With r2SCAN with spin–orbit coupling, we obtain for electrons in the conduction band of YCu₂ScO₄ (No. 164) a peak thermoelectric power factor per relaxation time at 300 K of 13 ×10¹⁰ W/(m K² s), a peak thermoelectric power factor per relaxation time at 600 K of 26 ×10¹⁰ W/(m K² s) and a peak thermoelectric power factor per relaxation time at 900 K of 34 ×10¹⁰ W/(m K² s).
With DFT (r2SCAN), we obtain for alpha-Zr(SO₄)₂ a u_rms(O) along a at 298 K of 0.111 Å, a b-axis RMS displacement of O at 298 K of 0.115 Å and an O c-axis RMS displacement at 298 K of 0.120 Å.